* gaseous CdH2: PBE0-D3(BJ) coordination bond length Cd-H, central atom to ligand 1.678 Å, intrinsic atomic orbital (IAO) charge of the central Cd atom 0.99 e, QTAIM atomic charge q(Cd) at the central atom 0.65 e